Simulation summary

Formula & Method & Remark & Upper-bound log10 k(p→∞) at 200 °C, with k in s⁻¹ & Upper-bound log10 k(p→∞) at 300 °C, with k in s⁻¹ & Upper-bound log10 k(p→∞) at 400 °C, with k in s⁻¹ \\
\hline
gas-phase reaction [BH2(SMe)]2 → 2 BH2(SMe) & a collision-limit estimate on r2SCAN-D4//PBE0-D3(BJ) & not checked against measurements & 9.7 & 11.3 & 12.4 \\